Simulation summary

According to DFT-r2SCAN, HfTaNiP (space group P2_1/m, no. 11) has a density of 12.35 g/cm³, a cohesive energy of 6.48 eV/atom and a states at Fermi level of 0.63 per eV per atom.
At the G₀W₀@r2SCAN (with r2SCAN's spin-orbit coupling added) level, Bi(TeO3)F (space group P2_1, no. 4) shows a calculated least direct gap by G0W0 with spin-orbit coupling of 4.76 eV and a calculated excess of the least direct gap over the band gap by G0W0 with spin-orbit coupling of 0.10 eV.
According to DFT-HSE06, Cs2(NO3)Cl (space group Cm, no. 8) has a calculated least direct gap of 5.38 eV.
According to r2SCAN+rVV10, TiCuSiAs (space group P4/nmm, no. 129) has an energy of formation of -0.53 eV per atom.
At the DFT-HSE06 level, MgH3SCl3 (space group Pm, no. 6) shows a net moment of 0.00 μB per atom.
According to DFT-HSE06, AgTaO3 (space group R-3c, no. 167) has a calculated band gap of 3.51 eV.
According to r2SCAN+rVV10, RbKAu4 (space group Cmcm, no. 63) has an energy of formation of -0.15 eV per atom.
At the DFT-r2SCAN level, LiAuBi (space group F-43m, no. 216) shows a volume of 23.3 Å³ per atom.
Experimentally, UB2O6 (C2/c) has a density of 5.1 g/cm³ (calculated from X-ray cell, X-ray diffraction). At the r2SCAN+rVV10 level, UB2O6 (space group C2, no. 5) shows a density of 5.25 g/cm³, an energy above competing phases of -12 meV/atom and a cohesive energy of 6.85 eV/atom.
At the DFT-HSE06 level, H2Si2O3 (space group Fdd2, no. 43) shows a calculated band gap of 8.40 eV.
According to at 0 K, r2SCAN+rVV10, NH3BH3 (space group Pmn2_1, no. 31) has a largest clamped Pockels coefficient r of 4.36 pm/V, a largest clamped n³r of 16.3 pm/V and a clamped n³r over the permittivity along the field in the best direction of 3.78 pm/V.
According to r2SCAN+rVV10, CsTa2O5F (space group I-4m2, no. 119) has a volume of 16.1 Å³ per atom.